Simulation summary

With HSE06 ΔSCF on r2SCAN geometries, we obtain for a Zn atom (neighbours O at 1.88, 2.02 and 2.22 Å; H at 1.60 Å; nearest metal Zn at 2.92 Å; 1.6 Å from the defect) at interstitial H (charge -1; as H on metal; nearest metals Zn at 1.6 Å, Zn at 2.6 Å, Ga at 2.7 Å, Zn at 3.1 Å and In at 3.1 Å) in InGaZnO4 in a low-density amorphous state at 5.24 g/cm³ (remark: not checked against measurements; a learned potential made the glass; usually not the lowest form at this charge; without the cell's charged background, about 0.2 eV higher per unit of positive charge) a ΔBE(Zn 2p) relative to the Zn mean in the defect-free film of -0.40 eV.